DFT results

With LDA, we obtain for tetragonal ordered MgS$_{0.5}$Se$_{0.5}$ in P-4m2 a lowest optical phonon at the zone centre (negative if imaginary) of 96.67 cm⁻¹.
Calculations on orthorhombic KAg$_{2}$CoO$_{3}$ in Pnma with PBE+U yield a lattice constant a of 9.253 Å, a lattice constant b of 7.744 Å and a lattice constant c of 7.261 Å.